Crystal, System, Method, Remark, Result
non-crystalline In–Ga–Zn oxide with [In]:[Ga]:[Zn] = 2:1:2, "Ga atom (bonded to 5 O; 3.44 Å from the defect) at interstitial H (charge -1; as H on metal; nearest metals Zn at 1.6 Å, Zn at 1.7 Å, Ga at 2.8 Å, Zn at 3.3 Å and Ga at 3.3 Å)", r2SCAN meta-GGA, such values missed their lab check; a learned potential made the glass; usually not the lowest form at this charge, NQCC C_Q for Ga-71 -15.6 MHz; EFG tensor asymmetry 0.40
bare wurtzite ZnO(10-10), "ordered monolayer of the phosphonic acid C7H9O3P (R-PO(OH)2 → RPO3H* + H*, R = benzyl, H* on a surface anion), molecular coverage 2.39 nm⁻², 2 per periodic cell", optB88-vdW on rev-vdW-DF2 geometries, "this kind of calculation missed its lab check; such changes were mostly too negative; protons moved, so the layer isn't quite the equation's product", coating-induced vacuum level shift without band bending -0.62 eV
neutral Ti atom interacting with a neutral La atom in vacuum, most stable electronic state found, scalar-relativistic r2SCAN, -, highest occupied molecular orbital energy at a separation of 1.3 Å -2.95 eV; highest occupied molecular orbital energy at a separation of 1.4 Å -2.65 eV; highest occupied molecular orbital energy at a separation of 1.5 Å -2.50 eV; highest occupied molecular orbital energy at a separation of 1.6 Å -2.77 eV; highest occupied molecular orbital energy at a separation of 1.8 Å -2.49 eV; highest occupied molecular orbital energy at a separation of 2 Å -2.55 eV
h-boron nitride, "H in an interstitial position next to H in an interstitial position (H_i–H_i), at the measured lattice, charge 0, nearly C2h symmetry", HSE06 hybrid DFT, -, H-H bond distance at the defect site 0.735 Å